DFT results

1. YMg$_{4}$Ag (space group P$\bar{6}$2m): r²SCAN electrons per atom (filled shells, Y 4d) 2.7, band centre from the Fermi level (filled shells, Y 4d) -1.24 eV, electrons per atom (filled shells, Ag 4d) 9.8, band centre from the Fermi level (filled shells, Ag 4d) -5.42 eV
2. SrHfPt (space group P4/nmm): r²SCAN resistivity times mean free path along worst axis 92.3 ×10⁻¹⁶ Ω m²
3. AcBi$_{2}$O$_{4}$Br (space group P4/mmm): HSE calculated least direct gap 2.81 eV, calculated band gap with spin-orbit coupling 1.77 eV, calculated least direct gap with spin-orbit coupling 2.44 eV
4. Ba2CrO4 (space group P21/c): r2SCAN+U shifted to the HSE06 gap refractive index at long wavelengths 1.94, electronic permittivity 3.76, refractive index at 589 nm 1.99, birefringence at long wavelengths 0.074, birefringence at 589 nm 0.083, Abbe number 26
5. Tm3Cu4Ge4 (space group Immm): r²SCAN wavelength (dip in reflectance) 520 nm, reflectance (dip in reflectance) 43 %
6. Sc$_{3}$RuIn$_{3}$Ge$_{2}$ (space group P$\bar{6}$2m): r²SCAN quadrupole coupling size (Ru) 45.7 MHz, highest NQR line (Ru) 13.7 MHz, field gradient Vzz (In) -15.8 ×10²¹ V/m², field gradient's asymmetry (In) 0.43, quadrupole coupling size (In) 294 MHz, highest NQR line (In) 48.3 MHz
7. Pu$_{7}$SeBr$_{12}$ (space group R$\bar{3}$): r2SCAN+U net spin moment (with spin-orbit coupling) 41.04 μB per formula unit
8. BaAu$_{2}$F$_{12}$ (space group P$\bar{4}$m2): r2SCAN+rVV10 nearest neighbours (Au–F) 1.89 Å, nearest neighbours (Ba–F) 2.78 Å
9. MnGa2S4 (space group P-42m): r²SCAN mean Bader basin volume (Mn) 14.1 Å³, mean Bader basin volume (Ga) 12.5 Å³, mean Bader basin volume (S) 28.1 Å³
10. Ba$_{3}$As$_{2}$P (space group P$\bar{6}$2m): r2SCAN+rVV10 bulk over shear modulus 2.07, longitudinal sound speed 3.69 km/s, transverse sound speed 2.00 km/s, mean sound speed 2.23 km/s, Debye temperature 204 K, minimum lattice thermal conductivity 0.40 W/(m K)
11. ThCo$_{2}$Si$_{2}$ (space group I4/mmm): r²SCAN unscreened plasma energy of free electrons 4.30 eV, least unscreened plasma energy over polarisations 3.80 eV, lowest plasmon 16.63 eV, sunlight absorbed by an opaque piece 51 %, daylight through a 10 nm film 32 %, width of hyperbolic range 0.00 eV
12. Tl2PdI2Cl2 (space group Pmm2): r2SCAN + SOC valence spin splitting 0.00 meV, valence spin splitting coefficient α 0.08 eV Å, conduction spin splitting 16 meV, conduction spin splitting coefficient α 0.14 eV Å